Simulation summary

According to PBEsol on HSE06 geometries, the complex formed by a Si-on-N antisite and Hf on the Si site in beta-silicon nitride in P63/m (charge -2, spin 1/2, on the N site with 3 Si at a mean 1.74 Å, about C1 symmetry, nucleus: Si with 3 N at 1.75 to 1.87 Å and 1 Si at 2.46 Å, 2.46 Å from the atom with the most spin) (remark: the isotropic part lacks core polarization) has a ²⁹Si Fermi contact term of 6.23 MHz and a ²⁹Si dipolar hyperfine coupling T (A∥ = a_iso + 2T) of -1.20 MHz.
According to PBEsol on HSE06 geometries, B on Si's site next to interstitial K in α-quartz SiO2 in P3221 (charge +1, spin 1/2, about C1 symmetry, nucleus: Si with 4 O at 1.60 to 1.62 Å, 3.78 Å from the atom with the most spin) (remark: the isotropic part lacks core polarization) has a ²⁹Si Fermi contact term of 4.93 MHz and a ²⁹Si dipolar hyperfine coupling T (A∥ = a_iso + 2T) of -0.42 MHz.
At the r2SCAN on HSE06 geometries level, a Co interstitial defect in zinc-blende SiGe (an ordered alloy, charge 0, spin 3/2, about Td symmetry, nucleus: Si with 4 Ge at 2.41 to 2.44 Å and 1 Co at 2.44 Å, 2.44 Å from the atom with the most spin, mean of 4 alike) (remark: the isotropic part lacks core polarization) shows a ²⁹Si Fermi contact term of -13.8 MHz and a ²⁹Si dipolar hyperfine coupling T (A∥ = a_iso + 2T) of 0.75 MHz.
At the hybrid DFT (HSE06) level, a Re interstitial defect in c-silicon (charge 0, spin 1/2, about D2 symmetry, nucleus: Si with 4 Si at 2.35 to 2.36 Å, 4.5 Å from the atom with the most spin, mean of 4 alike, the lower in axial coupling's size of 2 such) (remark: the isotropic part lacks core polarization) shows a ²⁹Si Fermi contact term of -11.9 MHz and a ²⁹Si dipolar hyperfine coupling T (A∥ = a_iso + 2T) of -0.48 MHz.
At the DD-PBE0 on HSE06 geometries level, Ag on the Si site in zinc-blende silicon carbide (3C polytype, charge -2, spin 1/2, about C3v symmetry, nucleus: Si with 4 C at 1.84 to 1.91 Å, 1.84 Å from the atom with the most spin, mean of 3 alike) (remark: the isotropic part lacks core polarization) shows a ²⁹Si Fermi contact term of 19.9 MHz and a ²⁹Si dipolar hyperfine coupling T (A∥ = a_iso + 2T) of 0.15 MHz.
At the r2SCAN on HSE06 geometries level, the complex formed by an As vacancy and Si on the Ga site in zinc-blende gallium arsenide in F-43m (charge +1, spin 1/2, about Cs symmetry, nucleus: Si with 3 As at 2.39 Å, part of the defect and with the most spin) (remark: this charge is never the stable one; the isotropic part lacks core polarization) shows a ²⁹Si Fermi contact term of -570 MHz and a ²⁹Si dipolar hyperfine coupling T (A∥ = a_iso + 2T) of -42.6 MHz.
At the DD-PBE0 on HSE06 geometries level, Cu on Zn's site next to Si on Zn's site in wurtzite ZnO in P63mc (charge +2, spin 1/2, about C1 symmetry, nucleus: Si with 4 O at 1.64 to 1.67 Å, part of the defect, 3.54 Å from the atom with the most spin) (remark: the isotropic part lacks core polarization) shows a ²⁹Si Fermi contact term of 0.14 MHz and a ²⁹Si dipolar hyperfine coupling T (A∥ = a_iso + 2T) of -0.30 MHz.
At the DD-PBE0 on HSE06 geometries level, the complex formed by the N self-interstitial and Si on the Al site in wurtzite aluminum nitride in P63mc (charge +1, spin 1/2, about Cs symmetry, nucleus: Si with 4 N at 1.70 to 1.76 Å, part of the defect, 1.7 Å from the atom with the most spin) (remark: the isotropic part lacks core polarization) shows a ²⁹Si Fermi contact term of 19.6 MHz and a ²⁹Si dipolar hyperfine coupling T (A∥ = a_iso + 2T) of 0.81 MHz.